DFT results

F diffusion along the Σ3 (110) twist grain boundary in bcc Mo
functional: PBEsol
remark: the same calculation in r2SCAN missed its lab check
energy penalty for substitutional occupancy by F relative to its most stable state there: 0.00 eV
relative stability of the F interstitial (energy above the lowest-energy F state there): 0.02 eV

F diffusion along the (20-21)[1-210] symmetric tilt grain boundary in hcp Ru
functional: RPBE
remark: the same calculation in r2SCAN missed its lab check
energy penalty for substitutional occupancy by F relative to its most stable state there: 0.00 eV
E(F_Ru + V_Ru pair) − E(most stable F state there): 0.98 eV
relative stability of the F interstitial (energy above the lowest-energy F state there): 1.38 eV